Crystal & Space group & System & Functional & Remark & Result \\
\hline
rutile SnO$_{2}$ & - & complex of fluorine at the oxygen position and zinc at the tin position, charge 0, spin 1/2, about Cs symmetry, nucleus: Sn with 6 O at 2.01 to 2.14 Å, 2.14 Å from the atom with the most spin & r²SCAN on HSE06 geometries & the isotropic part lacks core polarization & Fermi contact term of the ¹¹⁹Sn hyperfine interaction 153 MHz; anisotropic part (A∥ − a)/2 of the ¹¹⁹Sn hyperfine interaction 5.41 MHz \\
gaseous AlMePh & - & name: methyl(phenyl)aluminium & G0W0@ωB97X-D3(BJ)//ωB97X-D3(BJ) & not checked against measurements & vertical ionization energy from occupied level 13 (counted from the HOMO, degenerate levels as one) 15.4 eV; vertical ionization energy from occupied level 14 (counted from the HOMO, degenerate levels as one) 17.1 eV; vertical ionization energy from occupied level 15 (counted from the HOMO, degenerate levels as one) 19.3 eV; vertical ionization energy from occupied level 16 (counted from the HOMO, degenerate levels as one) 21.9 eV; vertical ionization energy from occupied level 17 (counted from the HOMO, degenerate levels as one) 23.3 eV; vertical ionization energy from occupied level 18 (counted from the HOMO, degenerate levels as one) 26.1 eV \\
4H-SiC & - & complex of aluminum at the silicon position and aluminum at the silicon position, h-site Si next to h-site Si, N↑ − N↓ equivalent to 1 μB with defect charge -1 and 0 μB with defect charge -2 & HSE06 + one-dimensional multiphonon theory & the pair isn't bound at some charges; from an extrapolated curve; near or past the s-wave limit, so it only shows fast capture; such values missed their lab check badly, and real capture can be far faster & hole capture cross section by direct multiphonon emission at 300 K for the defect in charge state -2 2.6e-14 cm²; hole capture cross section by direct multiphonon emission at 150 K for the defect in charge state -2 4.3e-14 cm²; hole capture cross section by direct multiphonon emission at 450 K for the defect in charge state -2 2.4e-14 cm²; direct multiphonon rate coefficient for hole capture at T = 300 K into the defect with initial charge q = -2 2.3e-07 cm³/s; E$_{a}$(σ$_{p}$) near 300 K, q = -2 before capture -0.01 eV \\
substitutional Co on Ni sites at the NiAl(110)/3C-SiC(111) interface (Si-terminated SiC) & - & areal solute density 1/1.16 nm⁻², commensurate 10:14 surface cells, θ = 10.9°, ε(SiC) = 1.4%, -0.6% & r2SCAN & this method missed its lab check; an idealized interface, with no sites tried inside the SiC; includes a transfer of charge that parted faces wouldn't have & free-surface minus interface segregation energy per solute atom (Rice-Wang, negative = embrittling), with the solute on the SiC fracture surface 1.44 eV; change in interfacial work of separation ΔW$_{sep}$ per area, solute on the SiC side after fracture 0.20 J/m² \\
SiH$_{3}$N(CH$_{3}$)$_{2}$* → N(CH$_{3}$)$_{2}$* + SiH$_{3}$* step on Si-terminated C54 TiSi$_{2}$(111) at a pre-coverage of 8.8 Si nm⁻² & - & supercell area of 1.36 nm² & harmonic transition-state theory on rev-vdW-DF2 & this method missed its lab check on clean surfaces' barriers & log10 k$_{f}$(200 °C) in s⁻¹ 6.1; log10 k$_{f}$(300 °C) in s⁻¹ 7.1; log10 k$_{f}$(400 °C) in s⁻¹ 7.9; log₁₀(k_−1/s⁻¹), reverse step, per site with θ = 1 for each reacting adsorbate, T = 300 °C 3.2; log10 of the reaction probability per gas-surface collision at 300 °C -3.6 \\
Ni(CH$_{2}$CHCH$_{2}$)(CH$_{2}$CCH$_{2}$)–H bond-breaking step Ni(CH$_{2}$CHCH$_{2}$)$_{2}$* → Ni(CH$_{2}$CHCH$_{2}$)(CH$_{2}$CCH$_{2}$)* + H* on Ni-terminated δ-Ni$_{2}$Si(100) (b < a < c) with 4.8 I nm⁻² preadsorbed & - & supercell area of 1.05 nm² & rev-vdW-DF2 & this method missed its lab check on clean surfaces' barriers; close to its periodic image, so may depend on the cell's size; the barrier may be too high, as the path starts above the reactants' lowest state; the layer rearranges into a higher form than its reference, and a lower one may exist & barrier height from the adsorbed reactant to the transition state 1.50 eV \\
Si$_{52}$N$_{56}$H$_{16}$ model of Si-rich a-SiN:H with 13% hydrogen content & - & reaction Si-H + HBr → Si-Br + H2 of one molecule with one Si-H bond, single site chosen for low TS energy, bond length: 1.48 Å, attacked Si coordination: 1 H + 3 N, leaving H coordination: 1 Si & r²SCAN on r²SCAN+rVV10 geometries & the same calculation in r2SCAN+rVV10 missed its lab check on reaction energies; the glass is a bond-switching model & E(reacted glass) + E(gas-phase by-product) − E(pristine glass) − E(gas-phase reactant) -0.41 eV \\
As-dimer-terminated GaAs(100)-(2×2) with one H per dimer & - & etch step *Ga + *AsH + HF(g) + NH3(g) → *Ga-F + *AsH-H + NH3(g) (HF splitting its H-F bond over Ga and AsH, with NH3 as the proton's relay), 1.28 nm² supercell & ωB97M-V//r²SCAN+rVV10 & not checked against measurements; a higher saddle may lie on the way; a lower path may exist; the saddle covers only a later part of the step; the saddle covers only part of the step & activation energy of the reverse reaction, measured from the adsorbed products 0.55 eV \\
amorphous Ga-Zn mixed oxide with a molar Ga-to-Zn ratio of 5:1 & - & O atom (bonded to 3 Ga; 3.19 Å from the defect) at an O vacancy (charge 0; the missing O was bonded to 2 Ga and 1 Zn; nearest metals Ga at 1.6 Å, Ga at 1.7 Å, Zn at 2.6 Å, Ga at 3.0 Å and Ga at 3.3 Å) & r2SCAN & such values missed their lab check; a learned potential made the glass & ¹⁷O quadrupole coupling constant (C_Q) 5.59 MHz; electric-field-gradient (EFG) asymmetry η 0.43 \\
RuAl & Pm-3m & La on Ru's site, rich limits set by the pure elements or spontaneous vacancies, ignoring other compounds & r2SCAN & not checked against measurements & heat of solution of bulk lanthanum at the Ru-rich limit 2.95 eV; heat of solution of bulk lanthanum at the Al-rich limit 1.53 eV \\
theta-TaN(0001) terminated by Ta & - & ordered monolayer of the thiol C18H38S (R-SH → RS* + ½ H2, R = octadecyl) & BEEF-vdW on rev-vdW-DF2 geometries & not checked against measurements; the uncoated surface has a lower, rebuilt form; a small difference, which magnifies errors & incremental reaction energy per added molecule (3.84 → 4.48 nm⁻², negative if exothermic) -3.4 eV; incremental reaction energy per added molecule (4.48 → 5.38 nm⁻², negative if exothermic) -1.8 eV \\
ordered ZnSe$_{0.25}$S$_{0.75}$ & P-43m & tungsten at the zinc position, ordered compound, μ$_{i}$ set to the pure elements & rev-vdW-DF2 with HSE06 band edges & not checked against measurements & defect formation energy E^f for a mid-gap Fermi level 4.20 eV; favoured charge state with the Fermi energy at the middle of the band gap 2 e \\
a-InGaZnO$_{4}$ & - & reaction In-O + HF → In-F + H-O of one molecule with one In-O bond, one representative bond (d = 2.15 Å), attacked In with 5 O neighbours, leaving O with 1 Ga, 1 Zn and 2 In neighbours at 105°, 106°, 120° to the bond & PBE0-D3(BJ) on r²SCAN+rVV10 geometries & the same calculation in r2SCAN+rVV10 missed its lab check on reaction energies; a learned potential made the glass; other bonds change too; the search is unsure in glasses with a metal; the molecule falls apart with no barrier; the attacked bond doesn't fully break & reaction energy ΔE referenced to the isolated molecule and the bare glass, negative if favorable 0.51 eV \\
a-InGaZnO (In:Ga:Zn = 3:1:1) & - & 11 O atoms (those within 4 Å of the defect) at interstitial H (charge -1; as H on metal; nearest metals Zn at 1.6 Å, In at 1.9 Å, In at 3.0 Å, In at 3.4 Å and In at 3.5 Å) & r2SCAN & not checked against measurements; a learned potential made the glass; usually not the lowest form at this charge; without the cell's charged background, about 0.2 eV higher per unit of positive charge & mean initial-state O 1s core-level shift (CLS) in binding energy vs. the same atoms without the defect -0.08 eV \\
α-cristobalite SiO$_{2}$(101) with 4.9 Q3 silanols (single Si-OH) per nm² & - & reaction O-Mn(iPr-amd)* + H2 → O-MnH* + HiPr-amd (co-reactant's ligand exchange; following O-H* + Mn(iPr-amd)2 → O-Mn(iPr-amd)* + HiPr-amd; the grafted Mn is bonded to one O and one OH of the surface; iPr-amd = N,N'-diisopropylacetamidinato), 1.63 nm² supercell & transition-state theory on ωB97M-V//r²SCAN+rVV10 & r2SCAN+rVV10 missed its lab check on barriers; a lower path may exist; the products lie above the transition state & common logarithm of the barrier-crossing frequency per free site, in s⁻¹, from the gas at 1 Torr and 100 °C -11.5; common logarithm of the barrier-crossing frequency per free site, in s⁻¹, from the gas at 1 Torr and 200 °C -8.3; common logarithm of the barrier-crossing frequency per free site, in s⁻¹, from the gas at 1 Torr and 300 °C -6.2; common logarithm of the barrier-crossing frequency per free site, in s⁻¹, from the gas at 1 Torr and 400 °C -4.7 \\
MgO & Fm-3m & F on O's site next to Sc on Mg's site, charge +1, spin 1/2, about C2v symmetry, nucleus: O with 6 Mg at 2.09 to 2.10 Å, 4.7 Å from the atom with the most spin, mean of 2 alike & HSE06 & - & smallest-magnitude principal value of the ¹⁷O hyperfine tensor -1.04 MHz; intermediate-magnitude principal value of the ¹⁷O hyperfine tensor -1.07 MHz; ¹⁷O HFC principal value A$_{ii}$ (greatest in magnitude) -1.62 MHz; core-polarisation term of the isotropic ¹⁷O HFCC 0.05 MHz \\
HfZrO4 & Pc & Al on Zr's site next to W on Hf's site, polar orthorhombic phase, Hf and Zr in alternate (001) planes, charge -3, spin 1, about C1 symmetry, nucleus: Zr with 7 O at 2.06 to 2.45 Å and 1 W at 2.77 Å, 2.77 Å from the atom with the most spin & r²SCAN on HSE06 geometries & - & net spin within the atom's Voronoi cell -0.061 electrons \\
amorphous Si$_{40}$C$_{44}$H$_{60}$ (SiC:H, [H] = 42 at.%) & - & reaction Si-Si + CH3OH → Si-OCH3 + H-Si of one molecule with one Si-Si bond, reaction at one typical bond 2.47 Å long, with 3 C and 1 Si around the attacked silicon and 3 C and 1 Si around the outgoing one, whose remaining bonds lie 101°, 110° and 119° from the reacting bond & PBE0-D3(BJ) on r²SCAN+rVV10 geometries & the same calculation in r2SCAN+rVV10 missed its lab check on reaction energies; the glass is a bond-switching model & reaction energy ΔE referenced to the isolated molecule and the bare glass, negative if favorable 0.33 eV \\
vanadium silicide (VSi$_{2}$) & P6$_{2}$22 & fluorine interstitial, in equilibrium with F$_{2}$ at 1 bar, compound phases excluded & PBEsol on rescaled r²SCAN geometries & not checked against measurements & log10 of the fluorine solubility (atoms per host atom) at 100 °C -24.9; log10 of the fluorine solubility (atoms per host atom) at 400 °C -15.7; log10 of the fluorine solubility (atoms per host atom) at 800 °C -11.5 \\
hydroxylated monoclinic ZrO$_{2}$ (-111) facet with 4.5 μ-OH groups per nm² & - & C atom (bonded to 2 H and 2 C; one of 2 alike) of intact adsorbed BuSH, coverage 0.75 × 10¹⁴ cm⁻² & r²SCAN ΔSCF on r²SCAN+rVV10 geometries & its lab check passed, but had no case like this; at best metastable, as a reacted form is lower; a bond of the surface opens & C 1s binding energy (referenced to the vacuum level of the adsorbate-free surface, calibrated to one measured line) 289.64 eV \\
initially bare Ru(0001), then modified (added N: 1.3 per nm²) & - & recoil ejection of N from the surface, kick along the outward normal to the N atom, which has 3 N-Ru bonds to the surface and is outermost, 0.76 nm² cell at 0 K & PBEsol on r²SCAN geometries & the same calculation in r2SCAN missed its lab check on differences between elements' cohesive energies & unrelaxed removal energy of neutral N (all atoms fixed) 7.15 eV \\
α-In$_{2}$Se$_{3}$-type monolayer Al$_{2}$Se$_{2}$Te (Se-Al-Se-Al-Te, bottom to top) & - & relaxed from a polar seed structure with metal-anion tetrahedra below and octahedra above & PBEsol with spin-orbit coupling & not checked against measurements; rough, as the gap is nearly or fully closed & VBM at Γ relative to the vacuum level above -4.836 eV; energy of the conduction band bottom at the zone centre with the top-side vacuum level set to zero -4.813 eV \\
adsorbed HCOO on Mo(110) with preadsorbed PF$_{3}$ at 3.6 per nm² & - & supercell area of 1.12 nm² & r²SCAN+rVV10//rev-vdW-DF2 & the same calculation in rev-vdW-DF2 missed its lab check on clean surfaces & energy of formation from H$_{2}$O(g), CH$_{4}$(g) and H$_{2}$(g) -0.15 eV; adsorption energy relative to that on the clean surface (positive = destabilized) -0.04 eV \\
polar orthorhombic (Pca21) HfO2 with Ca on 3.12% of the cation sites and Ta on 6.25% of the cation sites & - & stress-free, one quasi-random Hf29Ta2CaO64 cell, uniform polarization reversal with the polar and spacer layers swapping roles & r²SCAN+rVV10 & this method missed its lab check; another path to the same state is lower; real films switch at far lower fields & theoretical intrinsic coercivity from the steepest slope of the polarization-reversal path, forward 15.3 MV/cm; intrinsic E$_{c}$ from the steepest slope of the path (backward) 14.4 MV/cm \\